formula; case; theory; remark; result
Ge_Ga-H complex near the a-SiO2/a-InGaZnO4 interface; at a depth of 2.5 Å in amorphous InGaZnO4 from interface 1; r2SCAN meta-GGA; "one site in one model; this method missed its lab check"; "O-H bond length, charge state +2 1.009 Å; ω_e of the O-H stretch, charge state +2 2879 cm⁻¹; anharmonic oxygen-hydrogen stretching wavenumber, charge +2 2384 cm⁻¹; harmonic O-D stretching-mode wavenumber in the +2 charge state 2096 cm⁻¹; anharmonically corrected O-D stretch wavenumber for charge state +2 1848 cm⁻¹"
O vacancy with 2 added H atoms near the amorphous Al2O3/amorphous InGaZnO4 interface; at a depth of 6.4 Å in amorphous InGaZnO4 from interface 1; r2SCAN meta-GGA; "one site in one model; the passivant doesn't stay bonded at the defect; its depth differs with its charge; this method missed its lab check"; "O-H bond length, charge state +4 1.057 Å; ω_e of the O-H stretch, charge state +4 2005 cm⁻¹; anharmonic oxygen-hydrogen stretching wavenumber, charge +4 1339 cm⁻¹; harmonic O-D stretching-mode wavenumber in the +4 charge state 1460 cm⁻¹; anharmonically corrected O-D stretch wavenumber for charge state +4 1003 cm⁻¹"